1. TiCr₅ in C2/m, #12: r2SCAN meta-GGA mean first-shell distance ⟨R⟩ for the Cr site 2.583 Å